Simulation summary

## gas-phase reaction Al(NEtMe)3 → AlH(NEtMe)2 + MeN=CHMe
ωB97M-V//PBE0-D3(BJ) results
remark: not checked against measurements
molar enthalpy of reaction, Δ_rH_m, at 298 K: 144.3 kJ/mol
G(products) − G(reactants) at 298 K and 1 bar: 91 kJ/mol
G(products) − G(reactants) at 500 K and 1 bar: 53 kJ/mol
G(products) − G(reactants) at 700 K and 1 bar: 15 kJ/mol

## addition channel of the gas-phase MoO2Cl2 + BH3 reaction leading to MoH(O)(BH2O)Cl2
PBE0-D3(BJ)//ωB97X-D3(BJ) results
remark: not checked against measurements
H(products) − H(reactants) at 298 K: -87.1 kJ/mol

## gas-phase reaction Co(MeCp)2 + HF → Co(MeCp)F + MeCpH
ωB97M(2)//PBE0-D3(BJ) results
remark: not checked against measurements; far from the other functionals; a ground state's spin is unsure
molar enthalpy of reaction, Δ_rH_m, at 298 K: 200.5 kJ/mol

## the gas-phase reaction Pt(CH2CHCH2)2 → Pt(CH2CHCH2) + CH2CHCH2
PBE0-D3(BJ) results
remark: not checked against measurements
298 K enthalpy of reaction: 389.0 kJ/mol
reaction entropy at 298 K and 1 bar: 218 J/(mol K)

## gas-phase ligand exchange MoH2Cp2 + AlH3 → MoH3Cp + AlH2Cp
ωB97M-V//ωB97X-D3(BJ) results
remark: not checked against measurements
H(products) − H(reactants) at 298 K: 234.7 kJ/mol
reaction free energy ΔG at 100 °C and 1 bar: 202.4 kJ/mol
reaction free energy ΔG at 200 °C and 1 bar: 193.6 kJ/mol
reaction free energy ΔG at 300 °C and 1 bar: 184.6 kJ/mol
reaction free energy ΔG at 400 °C and 1 bar: 175.5 kJ/mol

## gas-phase reaction Si(CH3)3(N(CH3)2) → Si(CH3)3(N(CH2)(CH3)) + H
r2SCAN-D4//PBE0-D3(BJ) results
remark: not checked against measurements
298 K enthalpy of reaction: 358.7 kJ/mol

## gas-phase reaction Sc(acac)3 → Sc(acac)2 + acac, acac: acetylacetonate
ωB97M-V//PBE0-D3(BJ) results
remark: not checked against measurements
298 K enthalpy of reaction: 492.9 kJ/mol

## CoCl2 + AlH3 → CoHCl + AlH2Cl (gas-phase ligand exchange)
PBE0-D3(BJ)//ωB97X-D3(BJ) results
remark: not checked against measurements
H(products) − H(reactants) at 298 K: -9.3 kJ/mol